Simulation summary

Formula & Theory & Remark & Result \\
\hline
SrHfO$_3$(001)–Pd(111) interface & r2SCAN+rVV10 & - & spacing 1.75 Å \\
Pnma Ni2Si(001) on P21/m HfS3(001) & r2SCAN+rVV10 with HSE06 band edges & this method failed a lab check: a barrier's change between two metals on one substrate & electron barrier 0.28 eV; hole barrier 1.66 eV \\
InGaAs$_2$(001) [zincblende (100)] on CrN(100) & r2SCAN+rVV10 with HSE06 band edges & - & valence offset (film less substrate) 0.68 eV; conduction offset (film less substrate) -0.38 eV \\
Zn$_3$Hf/a-SiO$_2$ & r2SCAN with HSE06 band edges & a learned potential made the glass; doubtful & hole barrier 5.35 eV \\